[HSE06] CdAlAsS (R3m, No. 160): me* = 0.16 m0
[r²SCAN] Cs2Na2CdP2 (R-3m, No. 166): me* = 0.30 m0
[mBJ] MgGeN2 (R3m, No. 160): me* = 0.23 m0
[r²SCAN] RbBa2TlI6 (R3, No. 146): me* = 1.31 m0
[r²SCAN] MgH2CdO2Cl2 (P3m1, No. 156): me* = 0.42 m0
[optPBE-vdW] RbAuICl (R3m, No. 160) (remark: doubtful: it relaxed to a cell whose proportions differ from the given one's by over 8%): me* = 0.57 m0
[r2SCAN+rVV10] NaVOBr3Cl (P1, No. 1) (remark: doubtful): me* = 2.13 m0
[PBEsol] Cs6H4IBr (C2/m, No. 12): me* = 0.49 m0